Simulation summary

Q: What does r2SCAN give for Cu6Zn6Al (No. 42)?
A: The spin polarization P of the electric current (P < 0 for minority spin) is 0.00 %, the minimum directional plasma frequency is 5.51 eV, the maximum plasma frequency over all directions is 5.63 eV, the ρ × λ is 16.6 10⁻¹⁶ Ω m², the ρ0λ along the optimal transport axis is 16.3 10⁻¹⁶ Ω m² and the (ρλ)_max (worst axis) is 16.9 10⁻¹⁶ Ω m².

Task: estimate the r2SCAN+rVV10 result for InTe3 (No. 229).
Answer: spin polarization P of the electric current (P < 0 for minority spin) 0.00 %, rms group velocity of electrons at the Fermi energy 12.35 10⁵ m/s, minimum directional plasma frequency 7.65 eV, ρ × λ 11.1 10⁻¹⁶ Ω m², ρ0λ along the optimal transport axis 11.1 10⁻¹⁶ Ω m² and (ρλ)_max (worst axis) 11.1 10⁻¹⁶ Ω m²

Task: estimate the r2SCAN result for NbS2 (No. 166).
Answer: spin polarization P of the electric current (P < 0 for minority spin) 0.00 %, minimum directional plasma frequency 1.52 eV, maximum plasma frequency over all directions 5.31 eV, ρ × λ 13.6 10⁻¹⁶ Ω m², ρ0λ along the optimal transport axis 9.6 10⁻¹⁶ Ω m² and (ρλ)_max (worst axis) 83.5 10⁻¹⁶ Ω m²

Q: What does r2SCAN give for SrAu4Zn (No. 187)?
A: The spin polarization P of the electric current (P < 0 for minority spin) is 0.00 %, the minimum directional plasma frequency is 5.00 eV, the maximum plasma frequency over all directions is 7.60 eV, the ρ × λ is 13.6 10⁻¹⁶ Ω m², the ρ0λ along the optimal transport axis is 8.7 10⁻¹⁶ Ω m² and the (ρλ)_max (worst axis) is 18.7 10⁻¹⁶ Ω m².

Q: What does r2SCAN+rVV10 give for Sc3SbTe2 (Immm)?
A: The spin polarization P of the electric current (P < 0 for minority spin) is 0.00 %, the rms group velocity of electrons at the Fermi energy is 5.22 10⁵ m/s, the minimum directional plasma frequency is 3.71 eV, the ρ × λ is 15.4 10⁻¹⁶ Ω m², the ρ0λ along the optimal transport axis is 13.5 10⁻¹⁶ Ω m² and the (ρλ)_max (worst axis) is 18.2 10⁻¹⁶ Ω m².

Task: estimate the r2SCAN result for LiAu2Sn (No. 225).
Answer: spin polarization P of the electric current (P < 0 for minority spin) 0.00 %, minimum directional plasma frequency 7.01 eV, maximum plasma frequency over all directions 7.01 eV, ρ × λ 11.4 10⁻¹⁶ Ω m², ρ0λ along the optimal transport axis 11.4 10⁻¹⁶ Ω m² and (ρλ)_max (worst axis) 11.4 10⁻¹⁶ Ω m²

Task: estimate the r2SCAN+rVV10 result for Ge2OF5 (No. 5).
Answer: spin polarization P of the electric current (P < 0 for minority spin) 0.00 %, rms group velocity of electrons at the Fermi energy 6.62 10⁵ m/s, minimum directional plasma frequency 3.16 eV, ρ × λ 26.3 10⁻¹⁶ Ω m², ρ0λ along the optimal transport axis 21.2 10⁻¹⁶ Ω m² and (ρλ)_max (worst axis) 31.1 10⁻¹⁶ Ω m²

Q: What does r2SCAN+rVV10 give for Pb5InTe4 (No. 139)?
A: The spin polarization P of the electric current (P < 0 for minority spin) is 0.00 %, the rms group velocity of electrons at the Fermi energy is 8.30 10⁵ m/s, the minimum directional plasma frequency is 3.84 eV, the ρ × λ is 24.1 10⁻¹⁶ Ω m², the ρ0λ along the optimal transport axis is 15.9 10⁻¹⁶ Ω m² and the (ρλ)_max (worst axis) is 32.3 10⁻¹⁶ Ω m².